Q: What does r²SCAN, against HSE06's band edges give for Pb replacing P in ε-VO<sub>5</sub>P (space group Cc, no. 9)?
A: The defect's donor level, below the conduction-band bottom is 2.04 eV, the defect's acceptor level, above the valence-band top is 1.27 eV and the defect's deepest level, from the nearer band edge is 1.27 eV.

Q: What does r²SCANh give for TiSi<sub>26</sub>C<sub>27</sub> (space group F-43m, no. 216)?
A: The volume is 10 Å³ per atom.

Q: What does r2SCAN give for a (10-11)-oriented surface of NiPbSr<sub>3</sub>O<sub>6</sub> (space group R-3c, no. 167)?
A: The surface energy is 0.8 J/m².

Task: estimate the r2SCAN result for a (100)-oriented surface of MgSr<sub>3</sub>Ge<sub>2</sub>O<sub>8</sub> (space group C2/c, no. 15).
Answer: surface energy 1.2 J/m²

Q: What does r2SCAN give for Al<sub>2</sub>Si<sub>2</sub>O<sub>7</sub> (space group C2/c, no. 15)?
A: The volume is 11 Å³ per atom.

Q: What does r2SCAN give for a (210)-oriented surface of Ga<sub>31</sub>InO<sub>48</sub> (space group P1, no. 1)?
A: The surface energy is 1.4 J/m².

Task: estimate the r²SCAN+rVV10 result for the (312) surface of chalcopyrite AgInS2 (space group I-42d).
Answer: surface energy 0.7 J/m²

Task: estimate the r2SCAN result for a (-111)-oriented surface of Sn<sub>3</sub>Cu<sub>8</sub>GeS<sub>12</sub> (space group P1, no. 1).
Answer: surface energy 0.4 J/m²

Q: What does r²SCAN+D4 give for Nb<sub>3</sub>SeS<sub>3</sub> (space group P6<sub>3</sub>/m, no. 176)?
A: The bulk modulus is 88 GPa.

Q: What does r²SCAN+rVV10 give for the (011) surface of Pb23GeO24 (space group Amm2)?
A: The surface energy is 0.5 J/m².

Task: estimate the r2SCAN result for a (20-3)-oriented surface of Pt<sub>7</sub>Rh<sub>16</sub>Sc (space group Cm, no. 8).
Answer: surface energy 2.4 J/m²

Q: What does RPBE give for a (113)-oriented surface of Pd<sub>8</sub>Fe<sub>3</sub> (space group C2/m, no. 12)?
A: The adsorption energy of O by RPBE is 0.80 eV, the adsorption energy of CO by RPBE is -1.10 eV and the adsorption energy of O less that of CO by RPBE is 1.896 eV.

Q: What does r²SCAN+U give for MnNi<sub>3</sub>Li<sub>2</sub>O<sub>6</sub> (space group C2, no. 5)?
A: The formation energy is -1.7 eV per atom.

Q: What does HSE06 give for AuSiP (space group R3m, no. 160)?
A: The theoretical band gap is 1.4 eV.

Task: estimate the HSE06 result for BaCa2I6 (space group P-31m).
Answer: theoretical least direct gap 4.94 eV

Task: estimate the r²SCAN, harmonic result for TaZrP (space group Pnma, no. 62).
Answer: lowest optical phonon at Γ (negative if imaginary) by r2SCAN 109 cm⁻¹, highest phonon at Γ without the LO shift by r2SCAN 373 cm⁻¹, lowest phonon among the waves that double the cell (negative if imaginary) by r2SCAN 60 cm⁻¹, most imaginary phonon (negative, or 0 if there is none) by r2SCAN 0 cm⁻¹, top of the phonon spectrum by r2SCAN 381 cm⁻¹ and mean phonon frequency by r2SCAN 218 cm⁻¹

Task: estimate the r2SCAN result for a (010)-oriented surface of W<sub>2</sub>CuTmO<sub>8</sub> (space group P2/c, no. 13) (remark: 4f levels left out).
Answer: ionization energy 5.1 eV

Task: estimate the r2SCAN result for a (100)-oriented surface of rock salt ScSb (space group Fm-3m, no. 225) (slab: large).
Answer: adsorption energy of O by r2SCAN -0.22 eV

Q: What does the study of a defect in DD-RSH-CAM (on r²SCAN+rVV10's structures) give for an interstitial Li atom in uzonite (As<sub>4</sub>S<sub>5</sub>)?
A: The defect's donor level by DD-RSH-CAM, below the conduction-band bottom is 0.32 eV, the defect's acceptor level by DD-RSH-CAM, above the valence-band top is 2.63 eV and the defect's deepest level by DD-RSH-CAM, from the nearer band edge is 0.32 eV.

Task: estimate the r2SCAN result for the (11-20) surface of Mn4Co3 (space group R-3) (remark: on (11−20), with the saddle 0.36 eV below the gas).
Answer: barrier to splitting gaseous H2O in r2SCAN 0.00 eV

Q: What does HSE06 give for Sn<sub>2</sub>ZnCdCu<sub>4</sub>S<sub>8</sub> (space group P-42m, no. 111)?
A: The energy of the cheapest swap of two unlike atoms is -0.10 eV.

Task: estimate the r²SCANh result for Fe3Al2Si4 (space group Cmcm).
Answer: formation energy -0.1 eV per atom

Task: estimate the r2SCAN result for Cr<sub>5</sub>V<sub>4</sub> (space group I4/mmm, no. 139).
Answer: volume 13 Å³ per atom

Q: What does r2SCAN give for ZrCu<sub>2</sub>Te<sub>3</sub> (space group C2/m, no. 12)?
A: The magnetic moment is 0.0 μB per atom.

Task: estimate the r2SCAN result for SrAlSiH (space group P3m1).
Answer: electronic permittivity by r2SCAN 11.29

Task: estimate the the Wannier-Mott model (on r²SCAN's masses and permittivity) result for β-GaSe (space group P6<sub>3</sub>/mmc, no. 194) (remark: by the Wannier-Mott model).
Answer: theoretical binding energy of the exciton that the optical gap counts 0.03 eV

Task: estimate the DD-RSH-CAM with spin-orbit coupling result for HgMgS<sub>2</sub> (space group P-4m2, no. 115).
Answer: theoretical band gap 2.7 eV

Q: What does r2SCAN give for ThSrO<sub>3</sub> (space group Pnma, no. 62)?
A: The bulk modulus is 119 GPa.

Task: estimate the r²SCAN+rVV10 result for a neutral vacant Te site in K<sub>3</sub>GeTe<sub>3</sub> (space group C2/c, no. 15) (tellurium chemical potential at its upper limit).
Answer: formation energy 1.4 eV

Task: estimate the a hydrogen-like model (on r²SCAN's band mass) result for an interstitial Li atom in AlGaAsP (space group R3m, no. 160) (remark: a hydrogen-like estimate).
Answer: defect's donor level, below the conduction-band bottom 0.02 eV and defect's deepest level, from the nearer band edge 0.02 eV

Q: What does HSE06 give for GaScN<sub>2</sub> (space group Pna2<sub>1</sub>, no. 33)?
A: The least vertical distance from the electrons' band to the next, near its edge, in HSE06, up to 5 eV is 0.01 eV.

Task: estimate the r2SCAN result for RuAl6 (space group Cmcm).
Answer: energy of the cheapest swap of two unlike atoms 1.61 eV